DFT results

indium gallium zinc oxide (InGaZnO4) (space group P2/m), indium–oxygen divacancy, Ga and Zn ordered in rows, charge 0, spin 1/2, on the In site with 6 O at a mean 2.19 Å and the O site with 3 In and 1 Zn at a mean 2.12 Å, about Cs symmetry by r2SCAN on HSE06 geometries → summed spin population Σρ(Ga) 0.00 electrons, summed spin population Σρ(In) -0.01 electrons, summed spin population Σρ(O) 0.99 electrons, summed spin population Σρ(Zn) 0.03 electrons